DFT results

[r²SCAN] AuSnP (C2), on the lattice of AuSnAs: mean nearest-neighbour distance = 2.466 Å, mean bond length between the P site and its 4 nearest neighbours = 2.476 Å
[HSE] rhombohedral FeBiO3 (R3c), +5.4% shear strain between [0001] and [11-20]: mean nearest-neighbour distance = 1.988 Å, minimum first-shell distance around Bi = 2.192 Å, largest Bi–ligand distance in the first coordination shell = 2.697 Å
[r2SCAN+rVV10] Sn2MgI6 (C2/m), on the lattice of MgGe2I6: mean nearest-neighbour distance = 2.999 Å, mean bond length between the Sn site and its 6 nearest neighbours = 3.125 Å
[r²SCAN] Ti4AlN3 (P63/mmc), +1.8% shear strain between [1-100] and [11-20]: mean nearest-neighbour distance = 2.171 Å, minimum first-shell distance around Al = 2.823 Å, largest Al–ligand distance in the first coordination shell = 3.004 Å
[HSE06+D3] W3Se3S2Te (Cm), +4.5% shear strain between [100] and [010]: mean nearest-neighbour distance = 2.455 Å, minimum first-shell distance around Se = 2.495 Å, largest Se–ligand distance in the first coordination shell = 2.546 Å
[r²SCAN] IrCr2SbO8 (Cmmm), +1.5% uniaxial strain along [001], other dimensions held (remark: doubtful): mean nearest-neighbour distance = 1.962 Å, minimum first-shell distance around Cr = 1.963 Å, largest Cr–ligand distance in the first coordination shell = 1.996 Å
[HSE06+D3] Mo2W2S2Te5Se (Cm), +3% biaxial strain in the (001) plane, other dimensions held: mean nearest-neighbour distance = 2.551 Å, minimum first-shell distance around W = 2.424 Å, largest W–ligand distance in the first coordination shell = 2.729 Å
[rev-vdW-DF2] Ac4SiGeI4 (P2/m), +2.4% biaxial strain in the (001) plane, other dimensions held: mean nearest-neighbour distance = 3.304 Å, minimum first-shell distance around Ac = 3.217 Å, largest Ac–ligand distance in the first coordination shell = 3.435 Å
[HSE] Zn6STe5 (P3m1), +3% biaxial strain in the (10-10) plane, other dimensions held: mean nearest-neighbour distance = 2.611 Å, minimum first-shell distance around Zn = 2.397 Å, largest Zn–ligand distance in the first coordination shell = 2.730 Å
[GGA-PBEsol] Ba2ScMoO6 (C2/m), on the lattice of Ca2ScMoO6: mean nearest-neighbour distance = 2.082 Å, mean bond length between the Ba site and its 5 nearest neighbours = 2.755 Å
[HSE] Be4CsAs3 (P4/mmm), +3% uniaxial strain along [001], other dimensions held: mean nearest-neighbour distance = 2.466 Å, minimum first-shell distance around Be = 2.258 Å, largest Be–ligand distance in the first coordination shell = 2.958 Å
[GGA-PBEsol] PtNiSe2 (Pnnm), on the lattice of NiPdSe2: mean nearest-neighbour distance = 2.473 Å, mean bond length between the Pt site and its 8 nearest neighbours = 2.615 Å
[r2SCAN+D3(BJ)] LuCl3 (P6_3/m), on the lattice of LuBr3: mean nearest-neighbour distance = 2.660 Å, mean bond length between the Cl site and its 2 nearest neighbours = 2.660 Å
[GGA-PBEsol] Ag2PdSe2 (Cmc21), on the lattice of Na2PdSe2: mean nearest-neighbour distance = 2.547 Å, mean first-shell distance at the Ag site = 2.912 Å
[r²SCAN] CdAuHf4C2 (P-6m2), on the lattice of Hf4AuZnC2: mean nearest-neighbour distance = 2.428 Å, mean bond length between the Cd site and its 12 nearest neighbours = 3.159 Å
[GGA-PBEsol] Pt2PdCo3 (Amm2), on the lattice of Co3PdNi2: mean nearest-neighbour distance = 2.460 Å, mean bond length between the Pt site and its 12 nearest neighbours = 2.516 Å
[r²SCAN] HfCuF6 (R-3m), on the lattice of HfAgF6: mean nearest-neighbour distance = 1.973 Å, mean bond length between the Cu site and its 6 nearest neighbours = 1.974 Å
[rev-vdW-DF2] VOBr3 (Aem2): mean nearest-neighbour distance = 2.011 Å, cell length a = 8.294 Å, b-axis lattice constant = 11.34 Å, c = 6.581 Å, mean first-shell distance at the Br site = 2.294 Å
[r²SCAN] AuScLu2O6 (P-1), on the lattice of Lu2ScCuO6: mean nearest-neighbour distance = 2.048 Å, mean bond length between the Au site and its 4 nearest neighbours = 1.972 Å
[GGA-PBEsol] CoFe3VZr (R3m), on the lattice of ZrNbFe3Co (remark: doubtful): mean nearest-neighbour distance = 2.502 Å, mean bond length between the V site and its 16 nearest neighbours = 2.839 Å
[GGA-PBEsol] Mo3TiHf2C2 (P3m1), on the lattice of Hf2TiCr3C2: mean nearest-neighbour distance = 2.257 Å, mean bond length between the Mo site and its 3 nearest neighbours = 2.059 Å
[HSE06+D3] MoClI3 (P6_3mc), on the lattice of HfClI3: mean nearest-neighbour distance = 2.432 Å, mean first-shell distance at the Mo site = 2.223 Å
[r²SCAN] InScY6N8 (C2/m), +2% biaxial strain in the (001) plane, other dimensions held: mean nearest-neighbour distance = 2.419 Å, minimum first-shell distance around Sc = 2.363 Å, largest Sc–ligand distance in the first coordination shell = 2.379 Å
[HSE] anatase TiO2, +0.75% shear strain between [001] and [110]: mean nearest-neighbour distance = 1.928 Å, minimum first-shell distance around Ti = 1.928 Å, largest Ti–ligand distance in the first coordination shell = 1.980 Å
[r²SCAN] Cu2MoZr5 (I4/mmm), on the lattice of Ti5MoCu2: mean nearest-neighbour distance = 2.690 Å, mean bond length between the Zr site and its 14 nearest neighbours = 2.896 Å
[r²SCAN] Cu3Pt (P4/nmm), +2.4% biaxial strain in the (001) plane, other dimensions held: mean nearest-neighbour distance = 2.555 Å, minimum first-shell distance around Pt = 2.647 Å, largest Pt–ligand distance in the first coordination shell = 2.855 Å
[GGA-PBEsol] CrCuBaAs2 (I-4m2), spins up-up-down: mean nearest-neighbour distance = 2.629 Å
[r²SCAN] GaIn6N7 (R3), +2.4% uniaxial strain along [1-100], other dimensions held: mean nearest-neighbour distance = 2.103 Å, minimum first-shell distance around Ga = 1.983 Å, largest Ga–ligand distance in the first coordination shell = 2.003 Å
[r²SCAN] Ti4MoN5 (I4/mmm), on the lattice of HfTi4N5: mean nearest-neighbour distance = 2.138 Å, mean bond length between the Mo site and its 6 nearest neighbours = 2.170 Å
[r²SCAN] Li2CaAg2Sb2 (R-3m), on the lattice of Li2CaAg2As2: mean nearest-neighbour distance = 2.725 Å, mean bond length between the Sb site and its 10 nearest neighbours = 2.883 Å
[r²SCAN] VNbTaN3 (P3m1), +1.5% biaxial strain in the (0001) plane, other dimensions held: mean nearest-neighbour distance = 2.182 Å, minimum first-shell distance around N = 2.136 Å, largest N–ligand distance in the first coordination shell = 2.238 Å
[r2SCAN+D3(BJ)] AgSb2Br12 (P-1): mean nearest-neighbour distance = 2.566 Å, cell length a = 6.759 Å, b-axis lattice constant = 7.041 Å, c = 11.25 Å, mean first-shell distance at the Br site = 2.648 Å